DFT results

- Si₂Ge≡Si• centre near the interface of SiO₂ on Si₀.₅Ge₀.₅(001) pseudomorphically strained to Si, 0.8 Å into the Si0.5Ge0.5 from interface 2, total charge +1, reaction: Si-H + H on an anion → bare Si + H2: HISS (remark: one path at one site in one model; the H2 is bound to the site; the reactants have a lower arrangement; the same calculation in HSE06 missed its lab check) activation energy of the forward reaction 0.34 eV, reaction energy ΔEr (EFS − EIS) 0.01 eV
- AlN, (V(Al) + Sc(Al)) complex, charge -1, spin 1, about Cs symmetry, nucleus: Al with 4 N at 1.87 to 1.89 Å, 1.87 Å from the atom with the most spin, mean of 2 alike: HSE06 hybrid DFT ²⁷Al quadrupolar coupling constant 3.09 MHz, EFG asymmetry parameter η 0.69, N↑ − N↓ in the atom's Voronoi cell -0.001 electrons, s-orbital spin population in the atom's PAW sphere -0.003 electrons, net p-electron spin within the atom's projector augmented-wave sphere -0.005 electrons, d-projected spin magnetization within the atom's PAW sphere 0.004 electrons
- F occupying the oxygen site in amorphous 1:4:1 In-Ga-Zn oxide, on a threefold O site with Ga (1.81, 1.91 Å) and In (2.12 Å) neighbors in the defect-free host, Fermi energy at the conduction band edge, with respect to ½F₂ and ½O₂: r2SCAN meta-GGA (remark: a learned potential made the glass; not checked against measurements; one site in one model) charged-state formation energy (q = +1) -1.21 eV
- C on Ga's site with added H near the interface of Si3N4 on the polar faces of GaN, 3.7 Å into the GaN from interface 1, the Ga face, (0001), of GaN against Si3N4: HSE06 hybrid DFT (remark: one site in one model; the passivant doesn't stay bonded at the defect) total spin magnetization in charge state +1 1 Bohr magnetons, largest atomic Hirshfeld spin population, on C, charge state +1 0.48 Bohr magnetons
- amorphous indium gallium zinc oxide with an atomic ratio of In:Ga:Zn = 1:3:6, Zn atom (bonded to 4 O; 3.79 Å from the defect) at interstitial H (charge -1; as a hydroxyl; nearest metals Zn at 2.6 Å, Zn at 2.7 Å, Zn at 2.9 Å, Ga at 3.0 Å and In at 3.2 Å): LAK on r²SCAN geometries (remark: such values missed their lab check; a learned potential made the glass; it may ionize in a larger cell; metals trap two of the electrons, and in HSE06 such forms are almost never as stable as charge +1; the sign means little, as η is near 1) C_Q(⁶⁷Zn) -11.8 MHz
- Rh (space group Fm3̄m), freestanding 1.21-nm-thick (110)-oriented thin film, slab of 9 atomic layers, ordered H adlayer (9.8 atoms/nm²) on the top surface: RPBE on rescaled r²SCAN geometries (remark: this method missed its lab check on elements' work functions) work function Φ averaged over both faces 4.94 eV
- a Si dangling bond (backed by three C) with As in place of the Si near the interface of SiO2 on the polar faces of 4H-SiC, 0.8 Å into the 4H-SiC from interface 1, the Si face, (0001), of 4H-SiC against SiO2: HISS (remark: one site in one model; not checked against measurements) passivation reaction energy (negative if exothermic) exchanging atoms with grey As and Si (Fermi level at mid-gap of 4H-SiC) 0.34 eV
- amorphous InGaZnO₄ with a low mass density of 4.75 g cm⁻³, hydroxyl's O at interstitial H (charge +1): r²SCAN with a full core hole (remark: such values missed their lab check; a learned potential made the glass; some sites aren't minima in HSE06; some sites include a lasting rearrangement of the glass) O K-edge NEXAFS centroid position (528 to 548 eV, broadened by 1 eV, energy axis calibrated on the experimental ZnO peak, mean of 33 absorbing sites) 539.23 eV, centre of gravity of the oxygen K-edge X-ray absorption from 528 to 548 eV, with 1 eV broadening and the energy scale set by the measured ZnO peak, smallest of 33 site values 538.65 eV, normalized first moment of the O K-edge XAS over 528–548 eV (1 eV broadening, energy axis aligned to the experimental ZnO peak, highest of 33 sites) 539.72 eV, 1σ spread of the O K-edge absorption centroid over 33 sites 0.27 eV, O K-edge XAS centroid (528–548 eV, 1 eV broadening, calibrated to the measured ZnO peak), averaged over the 4 sites bonded to 1 Ga and 1 Zn 539.31 eV, 4-site mean of the normalised first moment M1/M0 of the O K-edge XAS for absorbers bonded to 2 In (528–548 eV integration window, 1 eV broadening, calibrated against the measured ZnO peak) 539.05 eV